Computed values

crystal; symmetry; system; functional; remark; frequency of the lowest phonon-scattering resonance, sharp or broad, determined from scattering phase shifts [THz]
monoclinic hafnium(IV) oxide; P2_1/c; As at the O position, threefold O site, charge -1, As relaxed off the site; PBEsol (partly with r2SCAN force constants) + T-matrix; "not checked against measurements; the defect's scattering is probably a little low; a charged defect's resonance can depend on the cell's size; the host's anharmonic force constants fit less well than usual"; 2.2
zinc-blende GaP; F-43m; H on P's site, neutral, H relaxed off the site, like an interstitial beside a vacancy; HSE06 (partly with r2SCAN force constants) + T-matrix; not checked against measurements; 2.2
beta-trisilicon tetranitride; -; Mn at the Si position, charge -2, 5 unpaired electrons; PBEsol (partly with r2SCAN force constants) + T-matrix; "not checked against measurements; the defect's scattering is probably a little low; a charged defect's resonance can depend on the cell's size; leaves out scattering by the defect's spin or reorientation; this method makes the pure crystal's conductivity far too high"; 4.2
zinc-blende aluminum monophosphide; F-43m; Cl at the P position, charge +2; PBEsol (partly with r2SCAN force constants) + T-matrix; "not checked against measurements; the defect's scattering is probably a little low; a charged defect's resonance can depend on the cell's size"; 2.8
zinc-blende indium monoarsenide; -; Fe at the In position, neutral, 5 unpaired electrons; r2SCAN + T-matrix; "not checked against measurements; leaves out scattering by the defect's spin or reorientation; the host's gap nearly or wholly closes in this functional"; 1.9
wurtzite aluminium nitride; -; O interstitial defect, neutral; r2SCAN + T-matrix; not checked against measurements; 5.0
monoclinic gallium sesquioxide; -; Pd at the Ga position, octahedral Ga site, charge +1; PBEsol (partly with r2SCAN force constants) + T-matrix; "not checked against measurements; the defect's scattering is probably a little low; a charged defect's resonance can depend on the cell's size"; 4.8
α-aluminum(III) oxide; -; P at the O position, charge +5, P relaxed off the site, like an interstitial beside a vacancy; r2SCAN + T-matrix; "not checked against measurements; the defect's scattering is probably a little low; a charged defect's resonance can depend on the cell's size"; 3.9
4H-carborundum; P6_3mc; Ge at the Si position, 4H polytype, hexagonal (h) Si site, neutral; HSE06 (partly with r2SCAN force constants) + T-matrix; not checked against measurements; 6.8
zinc-blende BP; F-43m; vacancy on B's site, charge -3; HSE06 (partly with r2SCAN force constants) + T-matrix; "not checked against measurements; from a small supercell, whose images affect the defect strongly; a lower structure may have been missed; this charge state may not be the stable one"; 7.0
cubic boron monoarsenide; -; Cl at the As position, charge +2; HSE06 (partly with r2SCAN force constants) + T-matrix; "not checked against measurements; from a small supercell, whose images affect the defect strongly; rough, as an atom is too loosely held to be harmonic"; 2.2
rhombohedral IGZO; R3m; Ca at the In position, ordered model, charge -1; HSE06 (partly with r2SCAN force constants) + T-matrix; "not checked against measurements; the defect's scattering is probably a little low; a charged defect's resonance can depend on the cell's size; the real, disordered material conducts heat much less well"; 3.2